Computed values

* Te6BrCl2 in Cm: r2SCAN+rVV10 enthalpy of formation -0.3 eV atom⁻¹
* cubic IrGe₂ in Fm3̄m, No. 225: r2SCAN enthalpy of formation -0.2 eV atom⁻¹
* tetragonal KRbO in P4/nmm, No. 129: r2SCAN+rVV10 enthalpy of formation -1.2 eV atom⁻¹
* hexagonal ReNaN₂ in P6₃/mmc, No. 194, non-spin-polarized: r2SCAN enthalpy of formation -0.5 eV atom⁻¹
* Cr2NiB2 in Immm: r2SCAN enthalpy of formation -0.3 eV atom⁻¹
* cubic AuPtV₆ in Pm3̄, No. 200, non-spin-polarized: r2SCAN enthalpy of formation -0.3 eV atom⁻¹
* monoclinic AuLa₂N₂F in P2/m, No. 10: r2SCAN enthalpy of formation -1.4 eV atom⁻¹
* monoclinic HgPb₃Br₆ in P2₁/m, No. 11: r2SCAN+rVV10 enthalpy of formation -0.9 eV atom⁻¹
* triclinic MoSiSe₃ in P1̄, No. 2: r2SCAN+rVV10 enthalpy of formation -0.5 eV atom⁻¹
* orthorhombic Gd₈C₈Br₃ in Pmm2, No. 25: r2SCAN+rVV10 enthalpy of formation -0.8 eV atom⁻¹
* tetragonal VEu₂O₃Br in P4/nmm, No. 129: PBE enthalpy of formation -2.5 eV atom⁻¹
* orthorhombic Sm₂AgCsTe₄ in Cmcm, No. 63, non-spin-polarized: PBE enthalpy of formation -1.2 eV atom⁻¹